First-principles data

| Compound | Symmetry | System | Functional | Remark | Result |
|---|---|---|---|---|---|
| TeSeO4(010) | Cc, No. 9 | O termination above TeO2 | DFT (r2SCAN) | - | outward relaxation of surface O atoms relative to the slab center 0.37 Å |
| InSiSe3(0001) | P-31m, No. 162 | 3 Se termination above Si, from the bulk band edges | hybrid DFT (HSE06) | - | conduction band minimum below the vacuum level 4.69 eV |
| BaTe4O9 | C2/c, No. 15 | F incorporated on the O sublattice, Wyckoff site 8f, x = 0.01, y = 0.5, z = 0.06, optimal growth conditions for forming this defect | r2SCAN with HSE06 band edges | further charges may be stable | formation energy at the VBM for charge state +1 -1.18 eV; formation energy at the VBM for charge state 0 1.80 eV; formation energy at the VBM for charge state -1 4.16 eV |
| Cu2CdGeTe2.5Se1.5 | I-42m, No. 121 | random solid solution | r2SCAN+rVV10 | - | average Cu–Te nearest-neighbor distance 2.55 Å; average Cu–Se nearest-neighbor distance 2.41 Å; average Cd–Te nearest-neighbor distance 2.81 Å; average Cd–Se nearest-neighbor distance 2.67 Å; average Ge–Te nearest-neighbor distance 2.61 Å; average Ge–Se nearest-neighbor distance 2.44 Å |
| ScGa3N4(11-1) | Cm, No. 8 | ScGaN2 termination above Ga2N2, from the bulk band edges | DFT (r2SCAN) | - | ionization energy 4.25 eV |
| β-gallium sesquioxide | C2/m, No. 12 | S incorporated on the O sublattice neighboring Cl incorporated on the O sublattice | DFT (r2SCAN) | - | metastable charge-state transition level (4+/3+) referenced to the VBM -0.38 eV; metastable charge-state transition level (3+/2+) referenced to the VBM 0.77 eV; metastable charge-state transition level (2+/+) referenced to the VBM 0.07 eV |
| AgCu2NbSe4 | P-42m | Ti on Nb's site | r2SCAN+rVV10 with HSE06 band edges | - | charge-state transition level (0/−) referenced to the VBM 0.23 eV; charge-state transition level (0/−) under the CBM 1.79 eV |
| α-magnesium pyrovanadate | - | F incorporated on the O sublattice, 4e site (0.32, 0.63, 0.65) | r2SCAN with HSE06 band edges | further charges may be stable | emission linewidth at 300 K for hole capture by the 0 charge state 0.71 eV |
| InGa3N4 | P3m1, No. 156 | vacancy on the Ga sublattice, 1b position, fractional coordinates 1/3, 2/3, 0.26 | hybrid DFT (HSE06) | further charges may be stable | charge-state transition level (+/−) referenced to the VBM 0.68 eV; charge-state transition level (+/−) under the CBM 1.18 eV; charge-state transition level (−/2−) referenced to the VBM 1.40 eV; charge-state transition level (−/2−) under the CBM 0.46 eV; charge-state transition level (2−/3−) referenced to the VBM 1.82 eV; charge-state transition level (2−/3−) under the CBM 0.04 eV |
| BaCu2GeS4 | P3121, No. 152 | N incorporated on the S sublattice, growth environment most conducive to this defect, lattice site 6c (0.09, 0.76, 0.5) | r2SCAN with HSE06 band edges | - | formation energy at the VBM for charge state +1 3.78 eV; formation energy at the VBM for charge state 0 2.79 eV; formation energy at the VBM for charge state -1 3.64 eV |
| Sr3Al2Sn2(011) | Immm, No. 71 | a half-occupied layer of Sr termination above Sr and Sn | DFT (r2SCAN) | - | azimuthally averaged tensile surface stress 0.2 N/m |
| K6Na3GaSb4 | P63/mmc, No. 194 | H interstitial | r2SCAN+rVV10 with HSE06 band edges | - | no-phonon line energy for electron trapping by the defect in charge state 0 0.98 eV; Franck-Condon shift d_FC for capture of an electron by a center of charge 0 0.28 eV; average vibrational quantum for electron capture by a centre of charge 0 20 meV; lower bound on the Huang–Rhys factor S for electron capture in charge state 0 13.8; classical barrier for nonradiative electron capture in the 0 charge state 0.44 eV; PL peak position for radiative electron capture by the 0 charge state 0.70 eV |
| ZnTa2O6 | Pbcn | - | r2SCAN with HSE06 band edges | - | p-type doping limit above the VBM 2.21 eV; n-type Fermi-level limit below the conduction band edge 0.68 eV |
| V8N | P42/mnm, No. 136 | Ge as a dilute alloying solute | DFT (r2SCAN) | it replaces V; with a chemical potential of -0.03 eV for the replaced atom | E_sol relative to the pure solute element -0.99 eV |
| dialuminum trisulfide (Al2S3) | I41/amd, No. 141 | Si incorporated on the Al sublattice, growth environment most conducive to this defect, lattice site 8c (0, 0, 0) | r2SCAN with HSE06 band edges | further charges may be stable | formation energy at the VBM for charge state +1 -0.56 eV; formation energy at the VBM for charge state -1 3.98 eV |
| orthorhombic disilver sulfate | Fddd, No. 70 | Na incorporated on the Ag sublattice, Δμ at the growth limit of lowest defect ΔH_f | r2SCAN with HSE06 band edges | - | formation energy ΔE_f with the Fermi level at the center of the bandgap 0.17 eV |
| Dy-123 (Dy-123) | - | (001) facet, Ba termination above O and, on the other side, Cu termination above 2 O | DFT (r2SCAN) | - | mean E_surf 0.77 J m-2; mean surface stress (f_xx + f_yy)/2 (tension positive) 1.6 N/m |
| Mg2GeO4 | Fd-3m | neutral Mg vacancy, Mg-rich | DFT (r2SCAN) | - | ΔE_f 9.54 eV |
| Sr2TiO(PO4)2 | Cc | Sr vacancy, site 4a at -0.0 0.04 -0.0 | hybrid DFT (HSE06) | - | charge-state transition level (+/0) referenced to the VBM 1.39 eV; charge-state transition level (+/0) under the CBM 3.15 eV; charge-state transition level (0/2−) referenced to the VBM 1.41 eV; charge-state transition level (0/2−) under the CBM 3.13 eV |
| wurtzite gallium mononitride | - | P incorporated on the N sublattice neighboring Cd incorporated on the Ga sublattice | hybrid DFT (HSE06) | Cd_Ga–P_N(+4) can rearrange into a lower defect; Cd_Ga–P_N(+4) may not be converged; Cd_Ga–P_N can rearrange into a lower defect | magnetic moment (q = +4) 1 Bohr magnetons |
| BiCuPtS3(001) | P212121, No. 19 | Cu termination above 2 S | DFT (r2SCAN) | - | azimuthally averaged tensile surface stress 0.5 N/m |
| EuIF | P4/nmm | - | r2SCAN+rVV10 | - | volume per atom 25.8 Å3/atom |
| Sr9In3O2(10-10) | P-3m1, No. 164 | a half-occupied layer of Sr termination above Sr | DFT (r2SCAN) | - | azimuthally averaged tensile surface stress 0.6 N/m |
| CdZn7Se8 | F-43m, No. 216 | In incorporated on the Cd sublattice, Δμ at the growth limit of lowest defect ΔH_f | r2SCAN with HSE06 band edges | further charges may be stable | formation energy ΔE_f with the Fermi level at the center of the bandgap -0.24 eV |
| Ni3In(10-10) | P63/mmc, No. 194 | In termination above Ni | DFT (r2SCAN) | - | work function Φ 4.38 eV |
| CaCu2GaF8(010) | C2/m, No. 12 | 2 F termination above CaCu2GaF4 | DFT (r2SCAN) | - | azimuthally averaged tensile surface stress 1.0 N/m |
| LaCuTeS | P21/c, No. 14 | Mg incorporated on the La sublattice, Δμ at the growth limit of lowest defect ΔH_f | r2SCAN with HSE06 band edges | - | formation energy at the VBM for charge state 0 1.57 eV; formation energy at the VBM for charge state -1 1.59 eV |
| DyCd3(010) | Cmcm, No. 63 | Cd termination above Dy | DFT (r2SCAN) | - | azimuthally averaged tensile surface stress 0.5 N/m |
| sulvanite Cu3NbSe4 | P-43m | (100) surface, ending in half a plane of Cu over 2 Se | DFT (r2SCAN) | - | E_surf 0.46 J m-2 |
| NiMnSc2O6(111) | P21/c, No. 14 | 3 O termination above 2 O, from the bulk band edges | hybrid DFT (HSE06) | - | conduction band minimum below the vacuum level 4.16 eV |
| HfZrO4 | Pc | Al on Zr's site next to Ga on Hf's site, an ordered alloy | DFT (r2SCAN) | the host may rearrange around Al_Zr–Ga_Hf(0) | metastable charge-state transition level (0/−) referenced to the VBM 0.66 eV |
| Gd4Zr3O12 | P1 | (21-3) surface, ending in Gd4Zr3O9 over 3 O, from the bulk band edges | hybrid DFT (HSE06) | - | ionization energy 6.57 eV |